Calculated properties

DFT (LDA) run on YSI, Br substituting for S in a sheet, 1 in 12 (remark: doubtful) finished: work function = 4.2 eV
hybrid DFT (HSE06) run on (110) Ga2CuBa8 surface (space group C2/m, No. 12), 10.8-Å-thick slab finished: work function = 2.2 eV
hybrid DFT (HSE06) run on (100) GaZnAu2Sr surface (space group I-4m2, No. 119), 12.9-Å-thick slab finished: work function = 3.6 eV
optB88-vdW run on (11-20) NbTa2CN2 surface (space group P3m1, No. 156), 4.4-Å-thick slab finished: work function = 3.9 eV
DFT (r2SCAN) run on TaAu, (101) film, about 8 Å thick ({221} on the underlying cubic axes), with Pd for the outermost Au finished: work function = 4.3 eV
DFT-PBEsol run on V5W4Cr (space group P4/mmm), (101) surface, 11.8 Å film finished: work function = 4.0 eV
DFT (r2SCAN) run on (001) Ru2GdB2 surface (space group Fddd, No. 70), 4.9-Å-thick slab finished: work function = 3.3 eV
hybrid DFT (HSE06) run on Al5NiRh2Ru2, (110) film, ≈8-Å-thick layer finished: work function = 4.8 eV
DFT-PBEsol run on SnGe4C (space group I-4m2), (100) surface, 5.7 Å film, hydrogen-capped finished: work function = 4.0 eV
HISS run on (100) MoTaO4 surface (space group Cmmm, No. 65), 6.9-Å-thick slab finished: work function = 4.1 eV
r2SCAN+D3(BJ) run on (100) Pt3LaSb surface (space group I4mm, No. 107), 12.5-Å-thick slab finished: work function = 3.8 eV
DFT (LDA) run on Y3ZnGa3Ge2 (space group P-62m), (10-10) surface, 18.3 Å film finished: work function = 3.3 eV